Computed values

The N_B–H_i pair in hexagonal BN (at the measured lattice, charge -2, spin 1/2, about C1 symmetry, nucleus: N with 1 N at 1.35 Å and 2 B at 1.50 to 1.56 Å, part of the defect and with the most spin) was studied in DD-PBE0 on HSE06 geometries, where its isotropic hyperfine parameter A_iso of ¹⁴N equals 25.8 MHz, its dipolar hyperfine coupling T of ¹⁴N (A∥ = A_iso + 2T) equals 29.0 MHz, its ¹⁴N nuclear quadrupole coupling constant equals 3.70 MHz and its local spin population from Voronoi analysis equals 0.518 electrons.
The Si_Ga–N_i pair in GaN (charge +1, spin 1/2, about Cs symmetry, nucleus: N with 1 N at 1.35 Å, 1 Si at 1.69 Å and 1 Ga at 1.94 Å, part of the defect, 1.35 Å from the atom with the most spin) was studied in DFT-HSE06, where its isotropic hyperfine parameter A_iso of ¹⁴N equals 5.09 MHz, its dipolar hyperfine coupling T of ¹⁴N (A∥ = A_iso + 2T) equals 9.27 MHz, its ¹⁴N nuclear quadrupole coupling constant equals -5.33 MHz, its asymmetry parameter of the electric-field-gradient (EFG) tensor equals 0.49, its local spin population from Voronoi analysis equals 0.154 electrons and its site-projected net spin of s character (PAW sphere) equals 0.003 electrons.
The Ca_Al–Ge_Al pair in AlN (charge +1, spin 1/2, about C1 symmetry, nucleus: N with 4 Al at 1.86 to 1.91 Å, 2.79 Å from the atom with the most spin) was studied in DFT-HSE06, where its isotropic hyperfine parameter A_iso of ¹⁴N equals 3.69 MHz, its dipolar hyperfine coupling T of ¹⁴N (A∥ = A_iso + 2T) equals 3.20 MHz, its ¹⁴N nuclear quadrupole coupling constant equals 0.11 MHz, its asymmetry parameter of the electric-field-gradient (EFG) tensor equals 0.69, its local spin population from Voronoi analysis equals 0.055 electrons and its site-projected net spin of s character (PAW sphere) equals 0.002 electrons.
Rh_Si in β-Si3N4 (charge -2, spin 3/2, about Cs symmetry, nucleus: N with 2 Si at 1.64 Å and 1 Rh at 2.04 Å, 2.04 Å from the atom with the most spin, mean of 2 alike) was studied in PBEsol on HSE06 geometries, where its isotropic hyperfine parameter A_iso of ¹⁴N equals 5.03 MHz, its dipolar hyperfine coupling T of ¹⁴N (A∥ = A_iso + 2T) equals 1.57 MHz, its ¹⁴N nuclear quadrupole coupling constant equals -1.43 MHz and its local spin population from Voronoi analysis equals 0.159 electrons.